DFT (r2SCAN) run on V_O–2H complex near the interface of a-SiO2 on a-InGaZnO4, z = 0.7 Å into amorphous InGaZnO4, with z = 0 at interface 2 (remark: one site in one model; a lower structure may be missing; not checked against measurements) finished: binding energy of 2 H relative to free atoms (positive = bound), in charge state +2 before and after = 5.30 eV
DFT (r2SCAN) run on V_O–2H complex near the interface of a-HfO2 on a-InGaZn4O7, z = 1.8 Å into amorphous InGaZn4O7, with z = 0 at interface 1 (remark: one site in one model; not checked against measurements) finished: binding energy of 2 H relative to free atoms (positive = bound), in charge state 0 before and after = 4.61 eV
hybrid DFT (HSE06) run on V_O–2H complex near the interface of a-HfO2 on a-InGa3Zn2O8, z = 2.0 Å into amorphous HfO2, with z = 0 at interface 1 (remark: one site in one model; not checked against measurements) finished: binding energy of 2 H relative to free atoms (positive = bound), in charge state 0 before and after = 5.67 eV